First-principles data

LaCuAs2 (P4/nmm), (102) surface by RPBE -> ΔE_ads(CO) at the RPBE level -0.50 eV
Ba4Pd11Cd2H2 (C2/m), (001) surface by RPBE -> ΔE_ads(CO) at the RPBE level -1.50 eV
RhSn2 (1 1 1) surface (Cmce, #64) by RPBE -> ΔE_ads(CO) at the RPBE level -0.99 eV
NpP (neptunium monophosphide) (Fm-3m, #225), (1 0 0) facet by RPBE -> ΔE_ads(CO) at the RPBE level -0.68 eV
NiInGe (0001) surface (R-3m, #166) by RPBE -> ΔE_ads(CO) at the RPBE level -0.43 eV